gas-phase reaction Lu(NEtMe)3 → LuH(NEtMe)2 + MeN=CHMe by r2SCAN-D4//PBE0-D3(BJ) (remark: not checked against measurements; the saddle lies below the separated products) => Δ‡H at 298 K (one step) 75.9 kJ mol⁻¹
aqueous species Al(C7H3NO4)(H2O)3⁺, octahedral, singlet, ligand bound by 2 carboxyl O and 1 ring N; ligand, in any protonation state: dipicolinate by B3LYP-D4/C-PCM with no outer waters => O–H bond length of the H with the most positive partial charge 0.972 Å, ZPVE 457.2 kJ mol⁻¹, coordination number of Al 6
monoclinic intermetallic Al8Mo3 (C2/m), vacant Al site, 4-fold Wyckoff position on a mirror plane (site symmetry m), lowest form of this kind found, cell angle β of 101° by r2SCAN => relaxation volume V_rel calculated with a supercell of 99 lattice sites -6.3 Å^3
α-quartz SiO2 (P3221), Pd on Si's site, in its lowest form at each charge by r2SCAN (remark: the supercell may bias an open shell's anisotropy; not checked against measurements) => lowest eigenvalue of the elastic dipole tensor in charge state -1, with the Fermi level at the VBM (positive for lattice expansion) 1.5 eV, intermediate principal component of the defect elastic dipole in charge state -1, Fermi energy at the valence-band maximum, positive for a defect that expands the host 2.1 eV, P_max(q = -1, EF = E_VBM), largest eigenvalue of the elastic dipole tensor (positive = expansion) 7.3 eV